First-principles data

r2SCAN+rVV10 predicts that a free-standing (101) film of 8 cation layers cut from polar orthorhombic (Pca21) Hf0.5Zr0.5O2 (polar axis c, Hf and Zr in alternate planes, with 1 HF taken up on each face per 37 Å² cell) (remark: not checked against measurements; it may have no barrier to the lower form; only metastable) has a mean bond length in cation layer 7 (counted from the polarization's positive face) of 2.112 Å and a mean bond length in cation layer 8 (counted from the polarization's positive face) of 2.073 Å.